DFT results

| crystal | space group | method | remark | ΔH_mix relative to CsZnI₃ (Cmc21) and RbZnI₃ (Cmc21) [meV per atom] |
|---|---|---|---|---|
| ordered Cs₀.₅Rb₀.₅ZnI₃ | #8 | WC | doubtful: it includes the strain energy of another functional's geometry | 0.119 |